PW91 run on Ga6P5As (R3), Pb_Ga (site 3 of 4), 1 in 12 finished: calculated maximum bandgap in the neighbourhood of the Fermi energy = 0.525 eV, calculated highest occupied to lowest unoccupied eigenvalue gap = 0.000 eV